DFT results

With RPA+ on r²SCAN's orbitals, we obtain for F hopping between interstitial positions in zinc-blende boron nitride (1- charge state) (remark: r2SCAN's barrier changed by -0.42 eV from the smaller supercell to the larger, so it may not be converged in the cell's size; this method missed its lab check) an E$_m$ (3D) of 1.20 eV. With DFT (r2SCAN), we obtain for Fe hopping between interstitial positions in 4H-silicon carbide (P6$_3$mc) (2+ charge state) (remark: At the highest saddle the closed shell isn't the lowest electronic state; If the spin changes on the way, to 4 unpaired electrons, the barrier in r2SCAN could be as low as 2.48 eV; If the spin changes on the way, to 4 unpaired electrons, the barrier in HSE06 could be as low as 2.27 eV; If the spin changes on the way, to 2 unpaired electrons, the barrier in r2SCAN in the smaller cell could be as low as 2.63 eV) a migration energy in the (0 0 1) plane of 3.13 eV and an upper limit of the migration energy for three-dimensional diffusion of 3.68 eV.